Calculated properties

formula  symmetry  theory  electric field gradient (EFG) V_zz at zinc nuclei [×10²¹ V/m²]  electric field gradient asymmetry η at the zinc nucleus  modulus of the zinc nuclear quadrupole coupling e²Qq/h [MHz]  highest nuclear quadrupole resonance frequency of zinc [MHz]
monoclinic ZnAuMg2  P21/m  DFT (r2SCAN)  5.49  0.63  16.2  4.55